Computed values

compound, space group, case, theory, remark, max. atomic spin moment m_s [Bohr magnetons], lab value
monoclinic gadolinium niobate, -, -, PBEsol, -, 6.809, -
MnScCsBr₆, "P312, no. 149", "(112̄0) face, 13.6 Å thick layer", PBEsol, -, 4.460, -
Al₉Mn₃Si, "P6₃/mmc, no. 194", -, SOGGA11, "doubtful: the moment doesn't fit the electron count, so bands are partly filled on this k-mesh", 0.921, -
CsFeS2O8, P-3, -, r2SCAN-L, not the ground state, 4.054, -
Al₁₀PbGa₁₄N₂₅, "P1, no. 1", -, PBEsol+D3, -, 0.189, -
PdRhFe₂, "P4/mmm, no. 123", "neutral Pd_{Fe}, 32-atom host supercell", HSE06, -, 3.732, -
Ni₅O₈, "C2/m, no. 12", "(100) face, 9.0 Å thick layer", vdW-DF2, not the ground state, 1.398, -
Sn3Pt2S10, P-3m1, "neutral Sn interstitial, 45-atom cell", rev-vdW-DF2, -, 0.000, -
FeRuBa₂O₆, "Fm3̄m, no. 225", "S_{O}, on 1 of 24 sublattice sites", HSE06, not the ground state, 4.152, -
CoO (cobalt(II) oxide), "P6₃mc, no. 186", -, BEEF-vdW, not the ground state, 1.165, "CoO (rock salt, Fm-3m): ordered moment 3.8 μB (for Co)"
BiMnCuSe₃, "P2₁/m, no. 11", "(010) face, 5.9 Å thick layer", HSE06, not the ground state, 4.235, -
CoFCl, "P2₁/m, no. 11", -, sX-LDA, -, 2.828, -
RbCrCl3, C2/c, "(110) surface, 12.0 Å film", HSE06, not the ground state, 3.608, -
Fe2MnSnN, P4/mmm, -, r2SCAN, -, 3.264, -
RhFeCr₂N, "P4/mmm, no. 123", -, HSE12s, -, 3.373, -
MnSn4Te5, I4, -, TM, not the ground state, 4.229, -
ZnGdAsO, "P4/nmm, no. 129", -, LDA+U, -, 6.863, -
NiSn₂F₆, -, "Pt_{Ni} in a sheet, on 1 of 4 sublattice sites", N12, -, 1.623, -
Li₃SbNi₂O₆, "C2/m, no. 12", "(010) face, 13.4 Å thick layer", PBEsol, -, 1.554, -
CrGe2F6, P-1, "sheet, 1 layer", HSE06, -, 3.754, -
IrK₂O₄, "C2/m, no. 12", -, r2SCAN, "doubtful: differences from other cells or methods may come from unequal k-meshes, smearings or other settings", 0.410, -
Al₃GaIn₃P₇, "Cm, no. 8", "neutral v_{In} (site 1 of 3), 42-atom host supercell", r2SCAN, -, 0.455, -
In₂TlCsI₄, "P2/m, no. 10", "neutral v_{In} (site 1 of 2), 32-atom host supercell", PBEsol, -, 0.076, -
InMoO₄, "Cmmm, no. 65", "(010) face, 6.8 Å thick layer", HISS, -, 0.634, -
MnTi₂Te₆, "P3̄m1, no. 164", -, HSE06, -, 3.904, -
VTiO₄, "Pmc2₁, no. 26", -, r2SCAN+D3(BJ), -, 0.799, -
Tl3FeCl5, Fmmm, -, PBEsol, -, 3.294, -
RuTiSr₄O₈, "Cmmm, no. 65", -, r2SCAN, doubtful: two programs disagree under PBEsol, 1.430, -
VOF (vanadium(III) oxyfluoride), "P4₁2₁2, no. 92", "(001) face, 6.1 Å thick layer", PBEsol, -, 1.676, -
SrSiO3, Pm-3m, "Ir substituting for Si, 1 in 8", vdW-DF-C09, "doubtful: differences from other cells or methods may come from unequal k-meshes, smearings or other settings", 0.466, -
TlRuF₆, "R3̄m, no. 166", "(112̄0) face, 7.7 Å thick layer", PBEsol, -, 1.691, -
MnS₂ (manganese disulfide), "P6₃mc, no. 186", "2D sheet, 1-layer slab", r2SCAN+rVV10, -, 3.151, -